Calculated properties

compound & space group & case & method & remark & result \\
\hline
Fe$_3$Al$_2$Si (iron aluminum silicide) & #194 & (10$\bar{1}$0) facet, 12.4 Å thick & r²SCAN+rVV10 & doubtful: it includes the strain energy of another functional's geometry & surface energy 2.17 J/m2 \\
MgIn$_9$Ga$_2$ intermetallic & #123 & zinc dopant on a gallium site (Zn$_{\mathrm{Ga}}$), on 1 of 4 sublattice sites & r2SCAN & - & mean distance from the doped site to its 12 nearest neighbours 3.221 Å; change in volume per atom -0.385 % \\
ScNbPt$_2$Sn$_2$ intermetallic & #31 & (100) facet, 6.6 Å thick & rev-vdW-DF2 & - & work function 4.38 eV \\
TaPt intermetallic & #129 & (110) facet, 9.4 Å thick & SCAN+rVV10 & doubtful: it includes the strain energy of another functional's geometry & surface energy 2.41 J/m2 \\
Cs2PbGeBr6 & I4/mmm & I substituting for Br, 1 in 18 & PBEsol & - & substitution energy 0.46 eV \\
Ge$_2$SeTe & #11 & nanosheet, 1 monolayer & HSE06 & - & calculated smallest direct gap 0.987 eV \\
Y$_3$Sc$_2$GaSe$_6$ (yttrium scandium gallium selenide) & #8 & - & HSE06 & - & calculated band gap 0.00 eV \\
CsRb$_2$LaF$_6$ (cesium rubidium lanthanum fluoride) & #12 & (010) facet, 7.0 Å thick & vdW-DF3-opt1 & - & electron affinity 1.58 eV \\
HfWZn$_4$ intermetallic & #216 & neutral zinc-site vacancy (V$_{\mathrm{Zn}}$), 24-site supercell & AM05 & - & density of states within about 0.4 eV of the Fermi level 0.706 states/eV per atom \\
Ir2Sb2SeS & P21 & - & vdW-DF-cx & - & calculated band gap 1.29 eV \\
Cs$_2$CdGeTe$_4$ & #121 & - & r2SCAN & - & formation energy -0.76 eV/atom \\
Ba$_2$PtAl intermetallic & #160 & (11$\bar{2}$0) facet, 4.4 Å thick & LDA & - & work function 2.68 eV \\